crystal	space group	system	method	γ_surf [J/m2]
GaFe8	#164	(01-12) facet	r²SCAN	2.4